Calculated properties

- Au2BiPr4Y (I4/mcm), v(Bi)^{0}, Bi-rich: r2SCAN+rVV10 E_form 3.82 eV
- Ba2Nd2Zn2H (I-4): r2SCAN+rVV10 atomic volume 29.5 A^3/atom
- As2BeO6 (P42/mnm): HSE06 calculated VBM–CBM gap 3.52 eV
- Ca4Ti3O10 (P21/c), (100) surface: r2SCAN surface energy per unit area 0.91 J m⁻²
- Al25N27Y2 (P3m1): r2SCAN E_form -1.59 eV/atom
- Ca3CdO4 (P-3m1): HSE06 calculated minimum vertical gap between the valence and conduction bands 2.25 eV, calculated Eg^SOC 2.24 eV
- Si4Sm3Sr (Cmcm): r2SCAN (remark: 4f moments left out) largest atom-resolved magnetic moment 0.10 Bohr magnetons, magnetic polarization J 0.00 T, magnitude of the spin polarisation P at the Fermi energy 0.00 %
- Bi2Sb2S3 (R-3m): r2SCAN+rVV10 mass per unit volume 6.48 g cm⁻³, decomposition energy ΔEd (compound minus competing phases) 36 meV per atom, cohesive energy (E_coh) 3.13 eV/atom, total density of states (TDOS) at EF 0.03 per eV per atom
- 2H-tantalum(IV) sulfide: HSE06 calculated VBM–CBM gap 0.45 eV
- AlBaLa5O2Sn (P4/mmm): r2SCAN+rVV10 surface energy of the most stable facet and termination 0.38 J m⁻², WF of the most easily formed facet in its most stable termination 2.00 eV
- K5Na24 (I-43m), dilute Cu solute: r2SCAN ΔH_sol(Cu) 1.26 eV, copper solution energy E_sol at saturation 1.26 eV, ΔV_rel(Cu) -52.1 Å^3, ΔH_sol(saturation) − ΔH_sol(elemental reference) 0.00 eV
- GaGe7Nb8Rh8 (F-43m): r2SCAN E_form -0.63 eV/atom
- TmAgGe (P-62m): r2SCAN (remark: 4f moments left out) total magnetic moment per atom 0.00 μB/atom
- GaIn3O6 (R3): HSE06 E_form -1.67 eV/atom
- Bi4O24Sc4Sn3Ti (Cmm2): r2SCAN+rVV10 mass per unit volume 6.71 g cm⁻³, decomposition energy ΔEd (compound minus competing phases) 35 meV per atom, cohesive energy (E_coh) 5.27 eV/atom
- potassium calcium fluoride (Pnma), (001) face: r2SCAN surface energy per unit area 0.48 J m⁻²